When Si2H6 adsorbed on Si-terminated C54-TiSi2(111) precovered with 10.3 Cl per nm² (1.36 nm² cell) is calculated with RPBE//rev-vdW-DF2 (remark: the same calculation in rev-vdW-DF2 missed its lab check on clean surfaces; the surface itself rearranges; the layer rearranges into a lower form than its reference; an adsorbed state may be short-lived; it may split as it lands; the layer has a lower arrangement that the search missed; may include a further rebuilding of the surface; it binds differently on the clean surface), the change in adsorption energy from the clean surface (positive if weaker) is -0.03 eV.
We ran CCSD(T)//ωB97X-D3(BJ) on the gas-phase dissociative ionization e⁻ + GeH2(tBu) → GeH2 + tBu⁺ + 2 e⁻ (remark: not checked against measurements) and found that its thermochemical threshold energy at 0 K is 8.67 eV.
When RuO$_3$* → RuO$_2$* + O* on Ru(0001) precovered with 5.9 N/nm² (1.02 nm² of surface per periodic cell) is calculated with harmonic transition-state theory on rev-vdW-DF2 (remark: this method missed its lab check on clean surfaces' barriers), the log10 of the forward rate constant in s⁻¹ (200 °C) is 10.9, the log10 of the forward rate constant in s⁻¹ (300 °C) is 11.2, the log10 of the forward rate constant in s⁻¹ (400 °C) is 11.5 and the log10 of the backward rate constant in s⁻¹ (300 °C, per site at unit coverages) is 7.7.
We ran r²SCAN on substitutional Er on the C site in beta-SiC (remark: the spin is unsure) and found that its unpaired electrons outside 4f shells (charge +4) is 1, its unpaired electrons outside 4f shells (charge +3) is 0.0 and its unpaired electrons outside 4f shells (charge +2) is 1.
When Ir3 cluster adsorbed on clean RuO$_2$(110) (not reacted with the substrate) is calculated with RPBE (remark: the same calculation in r2SCAN+rVV10 missed its lab check; the slab's magnetism may be an artefact), the energy of the heaped or upright form less the flat-lying form is 0.29 eV.
We ran HSE06-D3(BJ)//r²SCAN+rVV10 with a CCSD(T) cluster correction on the etch step (*O)3SiCl + HF(g) → (*O)3SiF + HCl(g) (HF replacing Cl) on α-cristobalite SiO$_2$(101) at a single-silanol coverage of 4.9 groups/nm² (computational cell spanning 1.63 nm² in the surface plane) (remark: r2SCAN+rVV10 missed its lab check on barriers; a higher saddle may lie on the way) and found that its activation barrier (from the adsorbed state) is 2.08 eV, its transition-state energy (relative to the separated reactants) is 1.40 eV and its reverse barrier (from the adsorbed products) is 2.25 eV.
When an In atom (bonded to 6 O at 2.10 to 2.30 Å) in amorphous In-Ga-Zn-O (In:Ga:Zn = 1:1:4) (melt-quench model no. 2, without defects) is calculated with HSE06 on r²SCAN geometries (remark: such values missed their lab check, which had only other elements; a learned potential made the glass), the quadrupole coupling C_Q of ¹¹⁵In is -173 MHz.
When 3C-SiC (space group F-43m) with 0.926% of the C atoms replaced by Sn (4.5×10²⁰ cm⁻³) (periodic dopants in charge state q = 0, undoped lattice parameters from r2SCAN, w/o SOC) is calculated with TASK on r²SCAN geometries (remark: the same calculation in HSE06 missed its lab check; other states lie between the host-like edges), the calculated change in the band gap on doping (between the host-like band edges) is 0.070 eV.
We ran r²SCAN+rVV10 on the Pd_5 cluster on α-Al$_2$O$_3$(0001) hydroxylated with 15.3 bridging OH per nm² (lowest total energy among the structures sampled, no cluster-surface reaction) (remark: this method missed its lab check) and found that its binding energy per atom against isolated adatoms (positive if bound) is 1.14 eV, its binding energy per atom against free atoms (positive if bound) is 2.52 eV and its energy to split into adsorbed clusters of 3 and 2 atoms is 3.41 eV.
We ran r²SCAN+rVV10//rev-vdW-DF2 on the reaction CH3CH(CH3)OH* → CH3CH(CH2)OH* + H* on Mo(110) (remark: the same calculation in rev-vdW-DF2 missed its lab check) and found that its activation barrier from the adsorbed reactant is 0.69 eV and its energy of the transition state relative to the gas-phase reactant is -0.50 eV.
When an O atom (of a hydroxyl; neighbours Ga at 1.88 Å (which has 4 O), Zn at 2.28 Å (5 O), In at 2.31 Å (3 O); H at 1.021 Å; 1.02 Å from the defect) at interstitial H (charge -1; as a hydroxyl; nearest metals Ga at 2.3 Å, Ga at 2.5 Å, Zn at 2.8 Å, In at 2.9 Å and In at 3.0 Å) in InGaZnO$_4$ in the amorphous phase is calculated with HSE06 ΔSCF on r²SCAN geometries (remark: a learned potential made the glass; it may ionize in a larger cell; metals trap two of the electrons, and in HSE06 such forms are almost never as stable as charge +1; includes a lasting rearrangement of the glass; without the cell's charged background, about 0.2 eV higher per unit of positive charge), the core-level O 1s binding-energy shift (relative to its element's mean in the defect-free film) is 1.05 eV.
When Mo on In's site in wurtzite InN [P63mc] is calculated with r²SCAN, the Bader charge of the Mo atom (defect charge +3) is 2.27 e.
We ran LAK on r²SCAN geometries on an O atom (bonded to 3 Ga; to 2 Ga without the defect; 2.27 Å from the defect) at interstitial H (charge -1; as H on metal; nearest metals Ga at 1.5 Å, Ga at 1.9 Å, Ga at 2.9 Å, Ga at 3.2 Å and Ga at 3.3 Å) in Ga$_2$O$_3$ in the amorphous phase (remark: such values missed their lab check; a learned potential made the glass; usually not the lowest form at this charge) and found that its quadrupole coupling C_Q of ¹⁷O is 5.42 MHz.
We ran rev-vdW-DF2//r²SCAN+rVV10 on tetrakis(dimethylamido)hafnium adsorbed on a full inhibitor layer of dichlorodimethylsilane (bound by SiMe2Cl2 + H* → SiC2H6Cl* + HCl; 2.6 per nm²), less one molecule per cell, on amorphous Si$_3$N$_4$ surface with 4.3 NH$_2$ nm⁻² and 4.3 NH nm⁻² (cell footprint 1.16 nm²) (remark: not checked against measurements; one patch of a glass that a learned potential made; the slab has a lower form) and found that its molecular adsorption energy (negative if bound) is -0.77 eV.
When a free-standing 0.57 nm thick (110) film of CuAl2 [I4/mcm] (5 atomic layers, both faces Al-terminated and cut 1.35 Å above the next Al layer, with 4.9 F atoms/nm² adsorbed in an ordered layer on the top face) is calculated with r²SCAN, the relaxed interlayer spacing (layers 1 and 2 from the top) is 1.504 Å, the relaxed interlayer spacing (layers 2 and 3 from the top) is 0.585 Å and the relaxed interlayer spacing (layers 3 and 4 from the top) is 0.915 Å.
We ran HSE06 + one-dimensional multiphonon theory on Li$_{Hf}$ in m-HfO$_2$ (N↑ − N↓ equivalent to 2 μB at q = +1 and 1 μB at q = 0) (remark: the same atoms are lower as another defect; the host also self-traps holes; from an extrapolated curve; near or past the s-wave limit, so it only shows fast capture; such values missed their lab check badly, and real capture can be far faster) and found that its direct multiphonon capture cross-section at 300 K (hole capture at charge 0) is 7.7e-16 cm², its direct multiphonon capture cross-section at 150 K (hole capture at charge 0) is 3.3e-16 cm², its direct multiphonon capture cross-section at 450 K (hole capture at charge 0) is 1.3e-15 cm², its direct multiphonon capture coefficient at 300 K (hole capture at charge 0) is 5.1e-09 cm³/s and its activation energy of the capture cross-section near 300 K (hole capture at charge 0) is 0.04 eV.
We ran one-shot HSE06 on r²SCAN+rVV10 orbitals and geometries on an unsupported (100) nanosheet comprising 6 cationic layers of antipolar Pbca-ZrO$_2$ (Miller indices refer to a 10.1 × 5.3 × 5.1 Å cell, 1×2 supercell, clean surfaces) (remark: not checked against measurements; the k-mesh can miss a band edge) and found that its ionisation energy (mean of both faces) is 8.13 eV, its electron affinity (mean of both faces) is 2.86 eV and its calculated band gap (counting any surface states) is 5.27 eV.
We ran ωB97M-V//ωB97X-D3(BJ) on the gas-phase electron-impact dissociative ionization IF$_5$ + e⁻ → F⁺ + IF$_4$ + 2e⁻ (remark: not checked against measurements) and found that its thermochemical threshold energy at 0 K is 21.18 eV.
We ran HSE06 on r²SCAN geometries on the γ-line for a rigid shift of 1/3[1-100] on the (0001) plane of hexagonal GaN [P6$_3$mc] (glide set, 2% biaxial compressive strain in the slip plane) (remark: not checked against measurements) and found that its unstable stacking fault energy (relaxed only along the normal) is 2153 mJ/m² and its fault energy after the whole slip (relaxed only along the normal) is 60.5 mJ/m².
When the gas-phase dissociative electron attachment e⁻ + GeCl(OMe) → Ge(OMe) + Cl⁻ is calculated with r²SCAN-D4//ωB97X-D3(BJ) (remark: not checked against measurements), the thermochemical threshold energy at 0 K is 0.76 eV.
When P42/nmc tetragonal HfO$_2$, In on 6.25% of cation sites, compensating O vacancies on 1.56% of O sites (epitaxially strained to the (001) plane of the polar phase at -2% biaxial strain, in its own lowest-energy orientation, single Hf$_{30}$In$_2$O$_{63}$ SQS) is calculated with r²SCAN+rVV10 (remark: the tetragonal cell is distorted, and is tetragonal only on average), the mean Bader charge of In is 2.00 e, the mean Bader charge of Hf is 2.73 e and the mean Bader charge of O is -1.36 e.
We ran rev-vdW-DF2//r²SCAN+rVV10 on an inhibitor layer of ethanethiol (bound by EtSH → C2H5S* + ½ H2) on bare W(110) (1.48 nm² cell) (remark: r2SCAN+rVV10 missed its lab check on layers' densities and losses; the full layer's count is a toss-up) and found that its saturation coverage (until sites run out or further molecules gain over 2.0 eV less than the first) is 6.1 molecules per nm².
We ran B2GP-PLYP-D3(BJ)//ωB97X-D3(BJ) on the gas-phase electron–AsF$_2$Br collision process yielding the AsF$_2$⁺ fragment ion, a neutral Br atom and 2 free electrons (remark: not checked against measurements) and found that its thermochemical threshold energy at 0 K is 11.87 eV.
When a substrate-free layer, 1.28 nm thick, parallel to the (0001) plane of hexagonal WC [P-6m2] (9 atomic layers thick, W-terminated top and bottom, current in the [11-20] direction at 300 K) is calculated with r²SCAN (remark: not checked against measurements), the ballistic conductance per width (Fermi level shifted by -0.2 eV) is 7.37 G₀/nm, the ballistic conductance per width (Fermi level shifted by -0.1 eV) is 7.08 G₀/nm, the ballistic conductance per width (Fermi level shifted by +0.1 eV) is 5.79 G₀/nm and the ballistic conductance per width (Fermi level shifted by +0.2 eV) is 5.27 G₀/nm.
When the dissociation of HCHO* into HCO* and H* on Si-terminated hexagonal MoSi$_2$(10-11) is calculated with rev-vdW-DF2 (remark: not checked against measurements), the reaction energy (each species adsorbed separately) is 0.09 eV.
When the gas-phase protolysis InCp + HCOOH → In(HCOO) + CpH is calculated with ωB97M-V//ωB97X-D3(BJ), the reaction enthalpy at 298 K is -2.3 kJ/mol, the Gibbs energy of reaction at 100 °C and 1 bar is -7.3 kJ/mol, the Gibbs energy of reaction at 200 °C and 1 bar is -8.5 kJ/mol, the Gibbs energy of reaction at 300 °C and 1 bar is -9.8 kJ/mol and the Gibbs energy of reaction at 400 °C and 1 bar is -11.0 kJ/mol.
We ran ωB97M-V/SMD//B3LYP-D4 with no outer waters on aqueous [Cu(C4H4O6)(H2O)2]⁻ (roughly seesaw, singlet, ligand bound by 2 alcohol OH, protonated at coordinated alcohol O ×2; ligand, in any protonation state: L-tartrate) and found that its intrinsic atomic orbital charge on Cu is 0.73 e, its intrinsic atomic orbital charge on the L-tartrate ligand is -1.73 e, its mean intrinsic atomic orbital charge per water ligand is 0.00 e and its intrinsic atomic orbital charge on the most positive H is 0.427 e.
We ran PBE0-D3(BJ)//ωB97X-D3(BJ) on the gas-phase ion-pair formation e⁻ + RhCp(PF3) → Rh(PF3)⁺ + Cp⁻ + e⁻ (remark: not checked against measurements; a ground state's spin is unsure) and found that its thermochemical threshold energy at 0 K is 8.82 eV.
When the [1-10] step on the (110) surface of cubic NiAl [Pm-3m] (unreconstructed monolayer-high step on vicinal (3 3 -1) with 8.6 Å wide terraces, second most favorable edge termination in PBEsol at the midpoint of the chemical potential range, 7-fold Ni as its least coordinated atom, Al-deficient by 0.5 atoms per step repeat compared with bulk plus terraces, at the 10-fold coordinated Al atom with a 2.98 Å bond cutoff) is calculated with GGA-PBEsol, the outward displacement from the bulk site (normal to the vicinal surface) is 0.09 Å and the mean change in its bond lengths from the bulk is 0.5 %.
We ran RPBE-D3//r²SCAN+rVV10 on Zr(NEtMe)4 adsorbed on bare bixbyite Y2O3(111) (coverage 0.52 per nm², intact) (remark: not checked against measurements) and found that its adsorption energy (negative if bound) is -2.93 eV.
When an O atom (bonded to 1 In, 1 Ga and 2 Zn; 3.93 Å from the defect) at an O vacancy (charge +2; the missing O was bonded to 2 In, 1 Ga and 1 Zn; nearest metals Ga at 2.1 Å, In at 2.4 Å, In at 2.5 Å, Zn at 2.7 Å and In at 3.0 Å) in amorphous In-Ga-Zn-O (In:Ga:Zn = 4:2:3) is calculated with HSE06 on r²SCAN geometries (remark: such values missed their lab check; a learned potential made the glass), the quadrupole coupling C_Q of ¹⁷O is 1.47 MHz.
We ran RPBE//rev-vdW-DF2 on bond scission in MoO(HCl)N* to give MoON* and HCl* on a β-Mo$_2$N(001) slab terminated by Mo and N atoms (remark: this method puts whole depositions too far uphill) and found that its reaction energy (each species adsorbed separately) is 0.20 eV.